Calculated properties

1. SrCuInS₃ (strontium copper indium sulfide) (P2₁/m, no. 11), electrons in the conduction band: r²SCAN + spin-orbit coupling (remark: The undoped crystal's own electrons and holes change the coefficient by 10 μV/K or more up to 10¹⁸ per cm³ at 900 K, and the second set's often at heavier doping and lower temperature too. Those values hang on the gap, and on giving electrons and holes the same relaxation time. r2SCAN usually makes a gap too narrow. HSE06 gives these bands a gap of 1.67 eV) Seebeck coefficient at room temperature and a carrier concentration of 1e+18 cm⁻³ -343 uV/K, Seebeck coefficient at room temperature and a carrier concentration of 1e+19 cm⁻³ -171 uV/K, Seebeck coefficient at room temperature and a carrier concentration of 1e+20 cm⁻³ -92 uV/K, Seebeck coefficient at room temperature and a carrier concentration of 1e+21 cm⁻³ -52 uV/K
2. ordered SrSe₀.₂S₀.₈ (C2/m, no. 12): r²SCAN+rVV10 hull distance 5 meV/atom, E_coh 4.94 eV per atom, ρ_calc 3.85 g/cm3